First-principles data

1. Ta2Nb4C3N3 (Pc), 2 + 2 superlattice: GGA-PBE volume 11.2 Å³ per atom
2. TaWCN (P3m1), 2 + 2 superlattice: DFT-LDA D_calc 12.98 g/cm^3, average nearest-neighbor distance ⟨d_NN⟩ 1.978 Å, lattice parameter a 3.110 Å, lattice constant c 11.93 Å, mean nearest-neighbour (NN) distance of nitrogen for a coordination number of 4 2.041 Å, mean nearest-neighbour (NN) distance of carbon for a coordination number of 4 2.035 Å
3. stannic sulfide, two-dimensional (2D) nanosheet, two layers, turned 180°, S over S: rVV10 theoretical lowest direct bandgap 1.633 eV
4. ScBN2 (P3m1, #156): GGA-PBEsol volume 10.0 Å³ per atom
5. indium(II) selenide, two-dimensional (2D) nanosheet: HSE theoretical lowest direct bandgap 2.538 eV
6. VS2, sheet, two layers, parallel, S over V: GGA-PBEsol electronic DOS in a window of about ±0.2 eV centered on the Fermi energy 0.708 states/eV per atom, spin polarisation in the vicinity of the Fermi level -16.02 %, maximum local spin moment 0.494 μB
7. Bi2Se2Te, two-dimensional (2D) nanosheet, two layers, parallel, Se over Bi: PBE0@PBE ionization potential (IP) 6.14 eV
8. alpha-moly disilicide: LAK electronic DOS in a window of about ±0.4 eV centered on the Fermi energy 0.080 states/eV per atom
9. Y2CF (R-3m, #166): PET-MAD-S 1.6 (machine-learned potential) stiffness matrix element C44 53.18 GPa, highest Γ-point phonon frequency of the simulation cell 438.0 cm^-1
10. Au3Li (P63/mmc, #194): RPBE electronic DOS in a window of about ±0.4 eV centered on the Fermi energy 0.221 states/eV per atom
11. zirconium nitride bromide, two-dimensional (2D) nanosheet: DFT-LDA (remark: doubtful: it includes the strain energy of another functional's geometry) heat of formation -2.04 eV per atom
12. Ni2PdPt3Fe2 (Pmm2, #25): GGA-PBEsol (remark: doubtful: it includes the strain energy of another functional's geometry) heat of formation -0.14 eV per atom
13. Mo2W2NbTa (Amm2, #38), 1 + 1 superlattice: DFT-LDA D_calc 14.54 g/cm^3, average nearest-neighbor distance ⟨d_NN⟩ 2.703 Å, lattice parameter a 3.162 Å, lattice parameter b 4.497 Å, lattice constant c 13.39 Å, mean nearest-neighbour (NN) distance of tantalum for a coordination number of 8 2.757 Å
14. SnCdS2 (R-3m): GGA-PBEsol volume 21.8 Å³ per atom
15. Ta2TiHfN4 (P2/m, #10): r²SCAN heat of formation -1.51 eV per atom
16. ScSbSe2Te, sheet, two layers, parallel, Te over Sb: PBE+D3(BJ) theoretical E_gap 0.00 eV